Calculated properties

[PBEsol] Mo2VTiO6 [R3, #146], Sc_Ti, 1 of 4 replaced (remark: doubtful): density of states within about 0.4 eV of the Fermi level = 0.514 states/eV per atom, spin polarisation near the Fermi level = -7.00 %, net spin moment of the cell = 4.264 μB, largest spin moment on one atom = 1.061 μB
[PBEsol] Al4Ag3MgCa2 [C222, #21], Zn_Al (site 1 of 3), 1 of 12 replaced: lattice constant a = 5.833 Å, lattice constant b = 5.854 Å, lattice constant c = 12.08 Å, mean distance from the doped site to its 8 nearest neighbours = 2.786 Å, change in volume per atom = -0.343 %
[HSE06] HgCdMgS3 [Cm, #8], neutral V_Hg (site 2 of 2), 24-atom cell, chemical potentials of the pure elements (remark: doubtful: it includes the strain energy of another functional's geometry): formation energy = 3.9 eV
[LDA] Ga3InSe4 [Cm, #8], sheet, number of layers: 1 (remark: doubtful): ionization energy = 5.9 eV
[r²SCAN] La2CuSi2 [C2/m], (010) surface, 4.2 Å film: surface energy = 1.2 J/m²
[SevenNet-0 (machine-learned potential)] BiLa2SbTe2 [P-4m2, #115], Mn_Bi, 1 of 4 replaced: substitution energy = 1.3 eV
[r2SCAN+SOC] CoTeS, Se_S in a sheet, 1 of 12 replaced (remark: doubtful: it includes the strain energy of another functional's geometry): substitution energy = 0.1 eV
[r²SCAN] Pd4Sr3Sb4 [Immm, #71], neutral V_Pd (3-fold site), 33-atom cell, chemical potentials of the pure elements: formation energy = 1.0 eV
[PBEsol] Pd2SrAsP3 [Imm2, #44]: transverse speed of sound in a polycrystal = 2.286 km/s, elastic Debye temperature = 283.1 K
[r2SCAN+D3(BJ)] ScBi2SbTe6 [Pm]: formation energy = -0.5 eV per atom
[PBEsol] Nb4Ta2C3N3 [P-3m1, #164], O_N (next to 6 Ta), 1 of 12 replaced: substitution energy = -1.1 eV
[r²SCAN] Ag3Sr7 [P63mc, #186]: density of states within about 0.4 eV of the Fermi level = 0.833 states/eV per atom
[PET-OMat-S (machine-learned potential)] CaTi2O4-type magnesium aluminum oxide, Au_Al, 1 of 12 replaced: substitution energy = 9.7 eV
[r2SCAN+SOC] Al4Au2YSi [P4/nmm, #129], neutral Si_Au (5-fold site), 32-atom cell, chemical potentials of the pure elements (remark: doubtful: it includes the strain energy of another functional's geometry): formation energy = 2.5 eV
[optPBE-vdW] Zn3Ag3Mg (10-10) surface [P63/m, #176], 13.0 Å slab: density of states within about 0.2 eV of the Fermi level = 0.308 states/eV per atom
[HSE06] Mg3S2Se (010) surface [Cc, #9], 6.1 Å slab: surface energy = 0.6 J/m²
[r2SCAN+SOC] SnRh3Sr2 [R-3m, #166], Pb_Sn, 1 of 4 replaced (remark: doubtful: it includes the strain energy of another functional's geometry): substitution energy = 0.8 eV
[LDA] Sc2AsSe [R-3m, #166]: density of states within about 0.2 eV of the Fermi level = 0.438 states/eV per atom, mean Fermi velocity = 5.354 10⁵ m/s
[r2SCAN+D3(BJ)-ATM] Zn2Rh2Sr [I4/mmm, #139]: volume = 19 Å³ per atom
[optB88-vdW] Cu2Ni3Ru2 [R-3m, #166], Au_Ni (next to 12 Ni), x_Au = 16.7%: density of states within about 0.4 eV of the Fermi level = 1.162 states/eV per atom, spin polarisation near the Fermi level = -24.61 %, largest spin moment on one atom = 0.624 μB
[HSE06] Pt3Co2La [Cmmm, #65]: magnetic moment = 0.7 μB per atom
[HSE06] Al2InP2Sb (100) surface [I-4m2, #119], 8.2 Å slab: electron affinity = 3.9 eV
[LDA] modified-fluorite ruthenium oxide, Bi_Ru, x_Bi = 25%: density of states within about 0.4 eV of the Fermi level = 0.597 states/eV per atom
[GAM] Nb4GeSe8 [C2/m, #12], sheet, number of layers: 1: density of states within about 0.2 eV of the Fermi level = 0.566 states/eV per atom